## gallium zinc oxide (amorphous, 1 Ga per 5 Zn), O atom (bonded to 1 Ga and 3 Zn; 3.23 Å from the defect) at an O vacancy holding two H (charge +2; as one H on metal and a hydroxyl; the missing O was bonded to 4 Zn; nearest metals Zn at 1.9 Å, Zn at 2.0 Å, Zn at 2.4 Å, Zn at 2.7 Å and Zn at 3.5 Å)
HSE06 on r²SCAN geometries results
remark: such values missed their lab check; a learned potential made the glass
¹⁷O quadrupole coupling constant (C_Q): 1.65 MHz

## indium gallium oxide (amorphous, 1 In per 5 Ga), O atom (bonded to 1 In and 3 Ga at 1.89 to 2.26 Å), pristine structure from quench run 6
HSE06 on r²SCAN geometries results
remark: such values missed their lab check; a learned potential made the glass
¹⁷O quadrupole coupling constant (C_Q): 3.46 MHz

## amorphous Ga-Zn oxide (Ga:Zn = 5:1), O atom (bonded to 3 Ga; 2.20 Å from the defect) at an O vacancy (charge +2; the missing O was bonded to 2 Ga and 1 Zn; nearest metals Ga at 1.6 Å, Ga at 2.4 Å, Zn at 2.8 Å, Ga at 3.4 Å and Ga at 3.6 Å)
r²SCAN results
remark: such values missed their lab check; a learned potential made the glass
¹⁷O quadrupole coupling constant (C_Q): 4.77 MHz
electric-field-gradient (EFG) asymmetry η: 0.79

## amorphous In-Ga-Zn oxide (In:Ga:Zn = 3:1:1), O atom (bonded to 3 In and 1 Zn; 2.63 Å from the defect) at an O vacancy holding two H (charge 0; as two H on metals; the missing O was bonded to 3 In and 1 Zn; nearest metals In at 2.1 Å, In at 2.1 Å, Zn at 2.3 Å, In at 2.5 Å and Zn at 2.9 Å)
LAK on r²SCAN geometries results
remark: such values missed their lab check; a learned potential made the glass
¹⁷O quadrupole coupling constant (C_Q): 1.23 MHz

## amorphous In-Ga-Zn oxide (In:Ga:Zn = 10:1:1), O atom (neighbours Ga at 1.84 Å (which has 4 O), Zn at 1.87 Å (4 O), In at 2.12 Å (5 O); 3.0 Å from the defect) at interstitial H (charge -1; as H on metal; nearest metals In at 1.8 Å, In at 2.8 Å, Zn at 2.9 Å, Ga at 3.2 Å and In at 3.2 Å)
LAK on r²SCAN geometries results
remark: such values missed their lab check; a learned potential made the glass; usually not the lowest form at this charge; includes a lasting rearrangement of the glass
¹⁷O quadrupole coupling constant (C_Q): 4.27 MHz
electric-field-gradient (EFG) asymmetry η: 0.29

## gallium zinc oxide (amorphous, 2 Ga per 1 Zn), O atom (bonded to 3 Ga and 1 Zn at 1.86 to 2.17 Å), pristine structure from quench run 6
r²SCAN results
remark: such values missed their lab check; a learned potential made the glass
¹⁷O quadrupole coupling constant (C_Q): -2.00 MHz
electric-field-gradient (EFG) asymmetry η: 0.69

## InGaZnO4 (amorphous, low density, 4.75 g/cm³), O atom (bonded to 1 In and 2 Ga; 3.70 Å from the defect) at an O vacancy (charge +2; the missing O was bonded to 2 In and 1 Ga; nearest metals Ga at 2.1 Å, In at 2.3 Å, In at 3.2 Å, In at 3.2 Å and Zn at 4.0 Å)
r²SCAN results
remark: such values missed their lab check; a learned potential made the glass; includes a lasting rearrangement of the glass
¹⁷O quadrupole coupling constant (C_Q): 3.22 MHz
electric-field-gradient (EFG) asymmetry η: 0.32

## non-crystalline In–Ga–Zn oxide with [In]:[Ga]:[Zn] = 2:3:1, O atom (bonded to 4 Ga; 2.53 Å from the defect) at an O vacancy holding one H (charge -1; as H on metal; the missing O was bonded to 1 In, 2 Ga and 1 Zn; nearest metals In at 1.6 Å, Ga at 2.0 Å, Ga at 2.1 Å, Zn at 2.7 Å and Ga at 3.5 Å)
LAK on r²SCAN geometries results
remark: such values missed their lab check; a learned potential made the glass; it may ionize in a larger cell; metals trap two of the electrons, and in HSE06 such forms are almost never as stable as charge +1
¹⁷O quadrupole coupling constant (C_Q): 3.84 MHz

## non-crystalline In–Ga–Zn oxide with [In]:[Ga]:[Zn] = 5:1:6, O atom (bonded to 4 Zn; 2.85 Å from the defect) at two interstitial H from a split H2 (charge 0; as one H on metal and a hydroxyl; the metals nearest to either H are Zn at 1.7 Å, Zn at 1.8 Å, In at 2.7 Å, Zn at 2.7 Å and Zn at 2.7 Å)
LAK on r²SCAN geometries results
remark: such values missed their lab check; a learned potential made the glass
¹⁷O quadrupole coupling constant (C_Q): 1.83 MHz

## amorphous In-Ga-Zn oxide (In:Ga:Zn = 1:3:6), O atom (bonded to 1 Ga and 3 Zn at 1.85 to 2.16 Å), defect-free, quenched sample 5
r²SCAN results
remark: such values missed their lab check; a learned potential made the glass
¹⁷O quadrupole coupling constant (C_Q): 3.11 MHz
electric-field-gradient (EFG) asymmetry η: 0.59

## indium gallium oxide (amorphous, 1 In per 1 Ga), O atom (bonded to 4 In; 3.83 Å from the defect) at an O vacancy (charge 0; the missing O was bonded to 3 In and 1 Ga; nearest metals In at 1.7 Å, Ga at 1.8 Å, In at 2.2 Å, In at 2.6 Å and Ga at 3.0 Å)
LAK on r²SCAN geometries results
remark: such values missed their lab check; a learned potential made the glass
¹⁷O quadrupole coupling constant (C_Q): 2.32 MHz

## non-crystalline In–Ga–Zn oxide with [In]:[Ga]:[Zn] = 3:2:1, O atom (bonded to 4 In; 3.95 Å from the defect) at interstitial H (charge -1; as H on metal; nearest metals In at 1.9 Å, In at 1.9 Å, Zn at 2.3 Å, In at 2.7 Å and Ga at 3.3 Å)
LAK on r²SCAN geometries results
remark: such values missed their lab check; a learned potential made the glass; usually not the lowest form at this charge
¹⁷O quadrupole coupling constant (C_Q): 1.11 MHz

## indium zinc oxide (amorphous, 1 In per 1 Zn), O atom (bonded to 2 In and 2 Zn; 3.24 Å from the defect) at an O vacancy (charge 0; the missing O was bonded to 2 In and 2 Zn; nearest metals In at 1.4 Å, Zn at 1.7 Å, In at 2.6 Å, Zn at 2.7 Å and Zn at 3.0 Å)
LAK on r²SCAN geometries results
remark: such values missed their lab check; a learned potential made the glass; it may ionize in a larger cell
¹⁷O quadrupole coupling constant (C_Q): 2.43 MHz

## non-crystalline In–Ga–Zn oxide with [In]:[Ga]:[Zn] = 1:4:1, O atom (bonded to 2 Ga and 1 Zn at 1.80 to 1.98 Å), pristine structure from quench run 3
HSE06 on r²SCAN geometries results
remark: such values missed their lab check; a learned potential made the glass
¹⁷O quadrupole coupling constant (C_Q): -5.04 MHz

## indium gallium oxide (amorphous, 2 In per 1 Ga), O atom (bonded to 2 In and 2 Ga at 1.89 to 2.37 Å), pristine structure from quench run 8
r²SCAN results
remark: such values missed their lab check; a learned potential made the glass; the sign means little, as η is near 1
¹⁷O quadrupole coupling constant (C_Q): -2.58 MHz
electric-field-gradient (EFG) asymmetry η: 0.93

## gallium zinc oxide (amorphous, 1 Ga per 1 Zn), O atom (of a hydroxyl; neighbours Ga at 1.95 Å (which has 5 O), Zn at 2.07 Å (5 O); H at 0.976 Å; 0.98 Å from the defect) at an O vacancy holding two H (charge +2; as one H on metal and a hydroxyl; the missing O was bonded to 2 Ga and 1 Zn; nearest metals Ga at 1.5 Å, Zn at 2.4 Å, Ga at 2.5 Å, Zn at 3.1 Å and Zn at 3.3 Å)
r²SCAN results
remark: such values missed their lab check; a learned potential made the glass; the sign means little, as η is near 1
¹⁷O quadrupole coupling constant (C_Q): 6.07 MHz
electric-field-gradient (EFG) asymmetry η: 0.98